amorphous ZrO2 on amorphous Al2O3, O atom (bonded to 3 Al at 1.72 to 1.82 Å; 2.3 Å from the defect's centre; 2.6 Å into the amorphous Al2O3 from the interface) at an O vacancy (charge 0; 4.2 Å into the amorphous Al2O3 from the interface) in a stack; r2SCAN ΔSCF on HSE06 geometries (remark: atoms' shifts narrowly missed their lab check; one small model of the interface; includes this model's interface dipole); ΔEB(O 1s) referenced to the average line position inside the a-ZrO2 layer without the defect: 1.06 eV